First-principles data

[r2SCAN] GaAlAsSb [Pmm2]: average volume per atom = 25.8 Å³ per atom
[r2SCAN+D3(BJ)] rhombohedral RaGa2Br6 (radium gallium bromide) [R3]: average volume per atom = 37.0 Å³ per atom
[PBEsol] rhombohedral Pu2ZnPd3 intermetallic [R-3m]: average volume per atom = 17.9 Å³ per atom
[SevenNet-l3i5 (machine-learned potential)] tetragonal Pt4Cu3 intermetallic [I4/mmm]: average volume per atom = 14.0 Å³ per atom
[N12] orthorhombic Sc2Hf3Zr3N8 (scandium hafnium zirconium nitride) [Fmmm]: average volume per atom = 11.3 Å³ per atom
[SevenNet-l3i5 (machine-learned potential)] orthorhombic BaAg2GeSe2S2 [Fmm2]: average volume per atom = 26.2 Å³ per atom
[HSE06] FrLi3S2 [P-3m1]: average volume per atom = 34.0 Å³ per atom
[PET-OMAD-S (machine-learned potential)] GaAl2As3 [Pmn21]: average volume per atom = 22.9 Å³ per atom